Calculated properties

trigonal Al2GaN3 (P3m1), external pressure of 3 GPa
functional: DFT (r2SCAN)
volume strain εV: -1.394 %